cubic CoSi₂ in Fm-3m, cubic, Heᵢ, He at its preferred site, with 8 Si and 6 Co in its coordination shell / DFT-r2SCAN / shortest He-Si interatomic distance: 2.34 angstrom / shortest He-Co interatomic distance: 2.67 angstrom / He offset from the nearest ideal Si position: 2.30 angstrom